Computed values

Crystal	Symmetry	Case	Functional	Remark	Result
x = 1.75 composition of a-SiOₓ modeled by Si₄₀O₇₀	-	reaction Si-Si + HF → Si-F + H-Si of one molecule with one Si-Si bond, for a typical Si–Si bond of 2.32 Å, with 3 O and 1 Si neighbors on the attacked atom and 3 O and 1 Si on the leaving atom, whose other bonds make angles of 104°, 114° and 115° with this bond	r2SCAN on r2SCAN+rVV10 geometries	the same calculation in r2SCAN+rVV10 missed its lab check on reaction energies; the glass is a bond-switching model	reaction energy (from the free gas and the empty glass, negative if favourable) -0.81 eV
gas-phase dissociative electron attachment e⁻ + ZrPhCl3 → ZrPhCl2⁻ + Cl	-	-	r2SCAN-D4//ωB97X-D3(BJ)	not checked against measurements; a ground state's spin is unsure	thermochemical threshold energy at 0 K 3.74 eV
W	Im-3m, cubic	under (112)[-1-11] shear, all other stress components relaxed	DFT-PBEsol	-	true shear stress (at 1.4% shear strain) 2.26 GPa; true shear stress (at 3.5% shear strain) 5.58 GPa; true shear stress (at 7% shear strain) 10.5 GPa; true shear stress (at 10.5% shear strain) 14.6 GPa; true shear stress (at 14% shear strain) 17.3 GPa; true shear stress (at 17.5% shear strain) 18.3 GPa
an isolated pair of neutral Y and Pd atoms	-	lowest electronic state found, relative to the separate atoms	scalar-relativistic ωB97M-V	not checked against measurements	interaction energy (0.3 Å apart) 10663.6 eV; interaction energy (0.35 Å apart) 7269.3 eV; interaction energy (0.4 Å apart) 5136.1 eV; interaction energy (0.45 Å apart) 3608.2 eV; interaction energy (0.5 Å apart) 2609.3 eV; interaction energy (0.6 Å apart) 1478.8 eV
CF₃ on OH/H-terminated Si(100)-(2×1), one of each per dimer, with the OH groups all on one side of the dimer row	-	coverage 0.85 per nm², reacted: split into CF2 (on Si) and F (on Si), 1 C-F bond opened	ωB97M-V//r2SCAN+rVV10	not checked against measurements; other products may be lower	reactive adsorption energy from the gas (negative if exothermic) -2.42 eV
loss of one O atom from adsorbed MoOCl to the Mo(110) surface, leaving MoCl* and O*, at an oxygen precoverage of 10.7 atoms per nm²	-	simulation cell of 1.12 nm² in the surface plane	r2SCAN+rVV10//rev-vdW-DF2	the same calculation in rev-vdW-DF2 missed its lab check on clean surfaces' barriers; the layer has a lower arrangement that the search missed; the barrier may be too high, as the path starts above the reactants' lowest state; the saddle has no imaginary mode on a rigid slab; the layer rearranges into a higher form than its reference, and a lower one may exist	energy of the transition state less that on the clean surface, both relative to the gas 2.31 eV
the gas-phase dissociative ionization e⁻ + MnO3Cl → MnO2Cl⁺ + O + 2 e⁻	-	-	r2SCAN-D4//ωB97X-D3(BJ)	not checked against measurements; the double hybrid and the other functionals disagree	thermochemical threshold energy at 0 K 14.57 eV
polar orthorhombic (Pca21) Hf0.5Zr0.5O2 with Ga on 6.25% of the cation sites and compensating vacancies on 1.56% of the O sites	-	(111) film at +1% biaxial strain, one quasi-random Hf15Zr15Ga2O63 cell, single domain, axis 1 the long one and 3 along the polarization as counted from fluorite	DFT-r2SCAN	not checked against measurements	piezoelectric constant d33,f of a clamped film (along its normal) -2.27 pm/V
alpha-Si₃N₄	-	yttrium incorporated on the silicon sublattice, 6c site, 4-fold coordinated by nitrogen, average site–N distance 1.74 Å	DFT-HSE06	-	distance from the Y atom to its nearest neighbour, N (charge -1) 2.08 Å; displacement of the Y atom from the lattice site (charge -1) 0.19 Å
GaAs (F-43m) with Be on 3.7% of the Ga sites (8.1×10²⁰ cm⁻³)	-	periodic array of neutral dopants, at the undoped r2SCAN lattice, no spin-orbit coupling	HSE06 on r2SCAN geometries	not checked against measurements	dopant scattering potential for holes (rms matrix element times cell volume, between states 0.64 Å⁻¹ apart and 0.34 eV from the band edge) 12 eV Å³
an isolated pair of neutral I and Ir atoms	-	lowest electronic state found, relative to the separate atoms	scalar-relativistic r2SCAN	not checked against measurements; lacks spin-orbit coupling, which matters here	interaction energy (1.2 Å apart) 135.0 eV; interaction energy (1.3 Å apart) 86.42 eV; interaction energy (1.4 Å apart) 54.40 eV; interaction energy (1.5 Å apart) 33.67 eV; interaction energy (1.6 Å apart) 20.18 eV; interaction energy (1.8 Å apart) 5.714 eV
α-quartz GeO2	P3121	F on O's site next to a vacancy of O, in the lowest form on its migration path	DFT-PBEsol	a rival form or path lies close; not checked against measurements	lowest principal value of the elastic dipole (positive if it expands the crystal) (charge +1, Fermi level at the valence band top) -3.3 eV; middle principal value of the elastic dipole (positive if it expands the crystal) (charge +1, Fermi level at the valence band top) -3.2 eV; highest principal value of the elastic dipole (positive if it expands the crystal) (charge +1, Fermi level at the valence band top) 1.5 eV
an antiparallel bilayer of MoSe2 on WSe2 in AbA CbC stacking	-	sites lettered from the bottom, anions in capitals, strained to a common lattice, in an applied vertical field D/ε0, positive upward, atoms held fixed, steps are vacuum above minus below, without the applied field's own drop	DFT (LDA)	not checked against measurements	electrostatic potential step at -2 V/nm -2296.2 mV; electrostatic potential step at -1 V/nm -1168.7 mV; electrostatic potential step at -0.4 V/nm -492.2 mV; electrostatic potential step at 0 V/nm -41.5 mV; electrostatic potential step at 0.4 V/nm 409.2 mV; electrostatic potential step at 1 V/nm 1085.3 mV
gas-phase dissociation SiMe2(OSiH3)⁻ → SiMe2 + SiH3O⁻	-	-	ωB97M-V//ωB97X-D3(BJ)	not checked against measurements	dissociation energy at 0 K 2.49 eV
an isolated pair of neutral Rb and Ta atoms	-	lowest electronic state found, relative to the separate atoms	scalar-relativistic PBE0	not checked against measurements; lacks spin-orbit coupling, which matters here	interaction energy (1.1 Å apart) 145.6 eV; interaction energy (1.2 Å apart) 96.34 eV; interaction energy (1.3 Å apart) 64.47 eV; interaction energy (1.4 Å apart) 43.16 eV; interaction energy (1.5 Å apart) 29.01 eV; interaction energy (1.6 Å apart) 19.49 eV
Pt vacancy in a stack of amorphous HfO2 between Pt(111) electrodes	-	interface 1, first electrode layer from the oxide, 1 oxygen and 9 platinum neighbours, N = 9.9×10¹³ cm⁻²	LAK	one site in one model; run without spin; only its sign was checked against measurements	shift of the electron barrier (positive if the effective work function rises) -0.04 eV
HfO₂	Pca2₁, orthorhombic	carbon incorporated on the oxygen sublattice, charge +1, spin 1/2, on the O site with 4 Hf at a mean 2.18 Å, about C1 symmetry, nucleus: Hf with 7 O at 2.04 to 2.25 Å, 4.52 Å from the atom with the most spin	DD-PBE0 on HSE06 geometries	the electron may be partly the host's own	net spin on the atom (in its Voronoi cell) 0.005 electrons
gas-phase reaction [GaMe2I]2 → 2 GaMe2I	-	-	ωB97M(2)//PBE0-D3(BJ)	-	dissociation enthalpy at 298 K 93.1 kJ/mol
gaseous ZrF(NMe2)2⁻	-	singlet, anion of: bis(dimethylamido)fluorozirconium	ωB97X-D3(BJ)	-	zero-point energy 4.445 eV
polar orthorhombic (Pca21) ZrO2 with Ce on 3.12% of the cation sites	-	stress-free, one quasi-random Zr31CeO64 cell	DFT-r2SCAN	not checked against measurements	mean optical permittivity 5.10
Zr₂Al₂O₇ with an amorphous structure	-	reaction Al-O + H2O → Al-OH + H-O of one molecule with one Al-O bond, at a representative 1.81 Å Al–O bond, with the attacked Al coordinated by 5 O, and the leaving O by 1 Al and 2 Zr at 112° and 133° to that bond	PBE0-D3(BJ) on r2SCAN+rVV10 geometries	a learned potential made the glass	computed gap of the cell at Γ (before the molecule comes) 5.81 eV; computed gap of the cell at Γ (with the molecule beside it, before it reacts) 5.92 eV
an extra Na atom in amorphous Y2O3	-	Fermi level at mid-gap	r2SCAN+rVV10 on r2SCAN geometries	not checked against measurements; a learned potential made the glass	most stable charge state 1 e
ZrN	Fm-3m, cubic	slip by 1/2[1-10] on the (111) plane	RPBE on r2SCAN geometries	not checked against measurements	unstable stacking fault energy (relaxed only along the normal) 1909 mJ/m²
otherwise clean Si(001)-(2×1) with one subsurface Ga atom directly below the reaction site	-	reaction Cl* + H* → HCl(g) (recombinative desorption) at the two atoms of one dimer (Si-Cl and Si-H), 2.36 nm² slab cell	r2SCAN+rVV10	this method missed its lab check on barriers; a lower path may exist; no saddle was found	activation barrier 2.82 eV
gas-phase reaction MoO(OMe)4 → MoO(OMe)3 + OMe	-	-	ωB97M(2)//PBE0-D3(BJ)	not checked against measurements	bond dissociation enthalpy at 298 K 285.7 kJ/mol
gaseous SeH(OtBu)	-	name: (tert-butoxo)hydridoselenium	ωB97X-D3(BJ)	-	zero-point energy 3.660 eV
capacitor at V = 0 (film: wurtzite Zn₀.₆₇Mg₀.₃₃O (0001), both electrodes: NbN (111) with N termination)	-	ferroelectric: 8 cation layers, single domain, ordering: zigzag minority-cation chains, electrodes: rock-salt NbN strained to the ferroelectric, interfaces: abrupt	PBEsol on r2SCAN+rVV10 geometries	the same calculation in HSE06 missed its lab check; an electrode reconstructed; a band edge is near the Fermi level in r2SCAN+rVV10, so carriers may spill into the film	electron barrier (interface that the polarization points away from) -0.18 eV; electron barrier (interface that the polarization points toward) -0.01 eV; hole barrier (interface that the polarization points away from) 1.80 eV; hole barrier (interface that the polarization points toward) 1.64 eV
alpha-Al₂O₃	R-3c, rhombohedral	defect pair of magnesium incorporated on the aluminum sublattice and interstitial hydrogen, charge -1, spin 1/2, about C3 symmetry, nucleus: Mg with 1 H at 1.90 Å and 6 O at 1.99 to 2.07 Å, part of the defect, 1.9 Å from the atom with the most spin	DFT-HSE06	this charge is never the stable one	quadrupole coupling eQVzz/h of ²⁵Mg 0.37 MHz; net spin on the atom (in its Voronoi cell) 0.006 electrons; net s spin on the atom (in its PAW sphere) -0.001 electrons; net p spin on the atom (in its PAW sphere) 0.002 electrons; net d spin on the atom (in its PAW sphere) 0.004 electrons
the gas-phase abstraction AlCl3 + SiCl3 → AlCl2 + SiCl4	-	-	transition-state theory with Eckart tunneling on r2SCAN-D4//ωB97X-D3(BJ)	-	log10 of the rate constant in cm³ molecule⁻¹ s⁻¹ (100 °C, high-pressure limit) -19.7; log10 of the rate constant in cm³ molecule⁻¹ s⁻¹ (200 °C, high-pressure limit) -18.7; log10 of the rate constant in cm³ molecule⁻¹ s⁻¹ (300 °C, high-pressure limit) -18.1; log10 of the rate constant in cm³ molecule⁻¹ s⁻¹ (400 °C, high-pressure limit) -17.6
the gas-phase dissociation BCl2(AsH3)⁺ → BCl2⁺ + AsH3	-	-	ωB97M-V//ωB97X-D3(BJ)	not checked against measurements	dissociation energy at 0 K 1.70 eV
gaseous BMe(SiCl3)	-	name: methyl(trichlorosilyl)boron	ωB97M-V//ωB97X-D3(BJ)	not checked against measurements	adiabatic electron affinity 1.56 eV
Al₂SiO₅ with an amorphous structure	-	one H2 molecule, at rest in the lowest-energy site of one cell, centered 2.68 Å from the nearest atom of the pristine glass, shortest contact H–O 2.50 Å	r2SCAN+rVV10	a learned potential made the glass	Bader charge of the molecule 0.00 e; bond length in the molecule 0.749 Å; largest displacement of an atom of the glass 0.03 Å; strain energy of the glass 0.01 eV